{"formula": "Ti2MoPd3Ge3", "sg": "No. 38", "xc": "GGA-PBEsol", "remark": "without LO-TO splitting", "highest zone-center phonon frequency [cm-1]": 272}
{"formula": "MnIrCu2", "sg": "No. 139", "xc": "GGA-PBEsol", "remark": "without LO-TO splitting", "highest zone-center phonon frequency [cm-1]": 255}
{"formula": "CaPtGe", "sg": "No. 44", "case": "at a pressure of 1.5 GPa", "xc": "r2SCAN meta-GGA", "remark": "without LO-TO splitting", "highest zone-center phonon frequency [cm-1]": 242}
{"formula": "SnWS2Te2", "sg": "No. 156", "xc": "r2SCAN+rVV10", "remark": "without LO-TO splitting", "highest zone-center phonon frequency [cm-1]": 378}